Calculated properties

compound  system  theory  effective coordination number of N  mean bond length of N [Å]
wurtzite-type GaN with magnesium substituted on 8.33% and zirconium on 8.33% of the cation sites  relaxed lattice parameters and positions (zero stress), one Ga₄₀Mg₄Zr₄N₄₈ SQS, no configurational averaging  r²SCAN+rVV10  3.9  1.966
sphalerite-structure AlN:(Zn,Ta) with 25 at.% Zn and 12.5 at.% Ta relative to all cations  relaxed lattice parameters and positions (zero stress), one Al₃₀Zn₁₂Ta₆N₄₈ SQS, no configurational averaging  r²SCAN+rVV10  3.8  1.923
rock-salt Al₀.₆₇Sc₀.₃₃N with 18.8% Ti substitution and 6.25% compensating cation vacancies (both per cation site)  relaxed lattice parameters and positions (zero stress), one Al₂₀Sc₁₆Ti₉N₄₈ SQS, no configurational averaging  r²SCAN+rVV10  5.3  2.096
layered hexagonal AlN co-doped with 25 cat% Ca and 25 cat% Si, held flat  relaxed lattice parameters and positions (zero stress), one Al₂₄Ca₁₂Si₁₂N₄₈ SQS, no configurational averaging  r²SCAN+rVV10  3.2  1.878
rock salt Ga0.75Sc0.25N with Lu on 12.5% of the cation sites  stress-free, one quasi-random Ga30Sc12Lu6N48 cell  r²SCAN+rVV10  5.8  2.169
wurtzite-type AlN with calcium substituted on 25% and tantalum on 12.5% of the cation sites  relaxed lattice parameters and positions (zero stress), one Al₃₀Ca₁₂Ta₆N₄₈ SQS, no configurational averaging  r²SCAN+rVV10  3.3  1.940
wurtzite AlN with Mg on 4.17% of the cation sites and Ge on 4.17% of the cation sites  stress-free, one quasi-random Al44Mg2Ge2N48 cell  r²SCAN+rVV10  4.0  1.892
B3-type Al₀.₇₅Sc₀.₂₅N with Gd at 4.17% cation-site occupancy  relaxed lattice parameters and positions (zero stress), one Al₃₄Sc₁₂Gd₂N₄₈ SQS, no configurational averaging  r²SCAN+rVV10  3.8  1.944